Computed values

α-cristobalite SiO2(101) with 4.9 single silanols per nm², C atom (in C2H7AlN; bonded to 2 H, C and Al) of the adsorbed product of the step O-AlEt2* + NH3 → O-AlEt(NH2)* + C2H6 (earlier: AlEt3 monomer binds at O-H and loses Et as C2H6), coverage 0.61 per nm² | HSE06 ΔSCF on r²SCAN+rVV10 geometries (remark: not checked against measurements; the product may have lower forms) | carbon 1s core-electron binding energy shift (ΔCEBE) from C bonded to 2 H, C and Al in an isolated Al(C₂H₅)₃ molecule -0.36 eV
hydroxylated α-Al2O3(0001) slab carrying 15.3 bridging OH groups per square nanometer of surface, C atom (in C6H15O3Si; bonded to 3 H and C; one of 3 alike) of the adsorbed product of the step O-H* + Si(OEt)4 → O-Si(OEt)3* + EtOH, coverage = 0.73/nm2 | r²SCAN ΔSCF on r²SCAN+rVV10 geometries (remark: not checked against measurements; the product may have lower forms) | core-level C 1s binding-energy shift (relative to C bonded to 3 H and C in gaseous Si(OEt)4) -0.55 eV | initial-state part of the C 1s shift (relative to C bonded to 3 H and C in gaseous Si(OEt)4) 0.16 eV | final-state (screening) part of the C 1s shift (relative to C bonded to 3 H and C in gaseous Si(OEt)4) -0.71 eV
hydroxylated monoclinic HfO2(-111) surface (2.3 terminal OH/nm², 2.3 bridging OH/nm²), C atom (bonded to 3 H and C) of intact adsorbed butanal, coverage = 0.76/nm2 | r²SCAN ΔSCF on r²SCAN+rVV10 geometries (remark: not checked against measurements; a bond of the surface opens) | core-level C 1s binding-energy shift (relative to C bonded to 3 H and C in gaseous butanal) -1.04 eV | initial-state part of the C 1s shift (relative to C bonded to 3 H and C in gaseous butanal) -0.17 eV | final-state (screening) part of the C 1s shift (relative to C bonded to 3 H and C in gaseous butanal) -0.87 eV
Si(100)-(2×1), with one H on each dimer atom, C atom (in C9H24HfN3; bonded to 2 H, N and C; one of 3 alike) of the adsorbed product of the step Si-H* + Hf(NEtMe)4 → Si-Hf(NEtMe)3* + HNEtMe, coverage 0.85 per nm² | HSE06 ΔSCF on r²SCAN+rVV10 geometries (remark: not checked against measurements; the product may have lower forms) | EB(C 1s) − EB(C 1s of C bonded to 2 H, N and C in gas-phase Hf(NEtMe)4) -0.05 eV
Ru(0001)-(2×2) with 0.25 ML of O in hcp sites, C atom (bonded to H, 2 C and Ru; one of 5 alike) of intact adsorbed RuCpEt(CO)2, coverage = 0.99/nm2 | RPBE ΔSCF on r²SCAN+rVV10 geometries (remark: not checked against measurements; at best metastable, as a reacted form is lower) | core-level C 1s binding-energy shift (relative to C bonded to H, 2 C and Ru in gaseous RuCpEt(CO)2, after adding the adsorbate-free surface's work function) -0.82 eV
Mo(110), with half a layer of O in threefold hollows (2×1), C atom (bonded to O and Ru, and to 3 Mo of the surface) of intact adsorbed RuCpEt(CO)2, coverage 0.89 per nm² | RPBE ΔSCF on r²SCAN+rVV10 geometries (remark: not checked against measurements) | core-level C 1s binding-energy shift (relative to C bonded to O and Ru in gaseous RuCpEt(CO)2, after adding the adsorbate-free surface's work function) -2.31 eV